Crystal  Space group  Case  Functional  Remark  Result  experiment
orthorhombic Rb2MgHgCdTe4  I222  temperature: 300  r2SCAN+rVV10  -  lattice contribution to the c-axis thermal conductivity at room temperature from Boltzmann transport theory at the r2SCAN level 0.30 W m-1 K-1  -
rhombohedral CsAuZn  R-3m  -  r2SCAN meta-GGA  -  mean atomic volume 34.5 Å³ per atom  -
monoclinic RhIrSb6  C2/m  -  HSE06 hybrid DFT  -  theoretical electronic band gap 0.17 eV  -
ThSi2-type barium digermanide  I41/amd  -  r2SCAN meta-GGA  -  volumetric mass density 5.55 g/cm3; decomposition energy (negative if stable) 49 meV per atom; E_coh 3.85 eV atom⁻¹; electronic DOS g(EF) 0.37 per eV per atom  density 5.6 g/cm³ (alpha-ThSi2 type, high-pressure phase, measured density)
orthorhombic Ba2AuP  Cmcm  -  perturbation theory (r2SCAN)  -  AMSET input high-frequency relative permittivity 14.4  -
tetragonal DyErNi3P3O  P4/nmm  -  r2SCAN meta-GGA  4f moments left out  magnetic moment 0.00 Bohr magnetons per atom  -
chalcopyrite cadmium tin arsenide  I-42d  -  HSE06+D3  -  magnetic moment 0.00 Bohr magnetons per atom  -
Heusler CuAuZn2  Fm-3m  -  r2SCAN meta-GGA  -  formation enthalpy -0.16 eV atom⁻¹  -
tetragonal CaLaRu(114) surface  P4/mmm  -  r2SCAN meta-GGA  -  surface formation energy 0.50 J/m2  -
cubic beryllium aluminate (BeAl2O4)  Fd-3m  temperature: 300  Boltzmann equation in r2SCAN  -  mean κ_lat at room temperature obtained by solving the phonon Boltzmann equation with r2SCAN force constants 35.06 W m-1 K-1; lattice thermal conductivity along the least conductive direction at room temperature (r2SCAN) 35.1 W m-1 K-1; κph anisotropy ratio (max/min, 300 K, r2SCAN-BTE) 1.00; mean ratio of phonon line width to phonon frequency at room temperature (DFT-BTE, r2SCAN) 0.54 %; r2SCAN BTE coherent share of κ_lat at room temperature 2.57 %  BeAl2O4 (olivine, Pnma): thermal conductivity 0.23 W/(cm K), or 23 W/(m K) (single crystal)
keutschite (AgCu2AsS4)  -  -  AMSET without the carriers' screening of phonons (r2SCAN's bands fitted to HSE06's, with spin-orbit coupling)  -  Seebeck coefficient calculated with AMSET at 600 K and an electron concentration of 10¹⁹ cm⁻³ -231 uV/K; 1/τ_POP (electrons, pure crystal, 600 K) 25.8 per ps; polar optical phonon (POP) fraction of intrinsic electron scattering at 600 K 81 %; n-type electrical conductivity from AMSET at a carrier density of 10¹⁹ cm⁻³ and T = 600 K 153 S/cm  -
hexagonal ScW2C3  P63/mcm  -  r2SCAN meta-GGA  -  volumetric mass density 11.65 g/cm3; decomposition energy (negative if stable) 0 meV per atom; E_coh 7.51 eV atom⁻¹; electronic DOS g(EF) 0.08 per eV per atom  -
rhombohedral Y2GeSe  R-3m  -  r2SCAN meta-GGA  -  mean atomic volume 25.1 Å³ per atom  -
rhombohedral Re3IrSi4  R3  -  r2SCAN meta-GGA  -  K0 246 GPa  -
AgMgBe2AlTe5  P1  -  r2SCAN+rVV10  -  formation enthalpy -0.52 eV atom⁻¹  -
tetragonal copper cobaltite (CuCo2O4)  I41/amd  (211) slab  r2SCAN meta-GGA  may be polar  surface formation energy 1.62 J/m2  -